DFT results

formula, space group, system, method, mean outward shift of the defect site's first shell of neighbours [Å], largest shift of a host atom [Å]
CsCl-type MnHg, Pm3̄m, "neutral missing Mn atom, 32-atom host supercell", DFT-PBE, -0.133, 0.133